Computed values

PET-OMat-S (machine-learned potential) gives monoclinic Cs$_3$LaY$_2$S$_6$ (Cm, No. 8) a mean atomic volume of 31 Å³ per atom.

DFT (PBEsol) predicts that monoclinic Ba$_4$P$_2$ClBr (P2/m, No. 10) has a mean atomic volume of 35 Å³ per atom.

DFT (PBEsol) predicts that cubic AlLa (Pm$\bar{3}$m, No. 221) has a mean atomic volume of 26 Å³ per atom.

r2SCAN meta-GGA predicts that trigonal CuAu$_2$PdIn (P3m1, No. 156) (remark: doubtful: this method may have relaxed the cell to another structure than the given one) has a mean atomic volume of 18 Å³ per atom.